Calculated properties

## single Cu adatom on 0.25 ML O/Cu(100)
r2SCAN+rVV10 results
remark: not checked against measurements; the added element's arrangement is assumed
adatom migration barrier for hopping in the most favorable direction: 0.775 eV